Q: What does GGA-PBEsol give for Re3Ni (P63/mmc)?
A: The maximum-to-minimum directional resistivity ratio is 1.26, the electrical resistivity due to phonon scattering at room temperature along the least resistive direction is 7.71 uOhm cm, the square-wire resistivity ρ (w = 8 nm, T = 300 K) is 15.1 uOhm cm, the Drude scattering time τ at room temperature is 17.9 fs, the PBEsol plasma energy is 5.54 eV and the electron-phonon resistivity at 77 K in the Ziman approximation is 1.18 uOhm cm.

Q: What does GGA-PBEsol give for antiperovskite InLu3N?
A: The maximum-to-minimum directional resistivity ratio is 1.00, the electrical resistivity due to phonon scattering at room temperature along the least resistive direction is 21.10 uOhm cm, the square-wire resistivity ρ (w = 8 nm, T = 300 K) is 47.6 uOhm cm, the Drude scattering time τ at room temperature is 20.2 fs, the PBEsol plasma energy is 3.39 eV and the electron-phonon resistivity at 77 K in the Ziman approximation is 3.40 uOhm cm.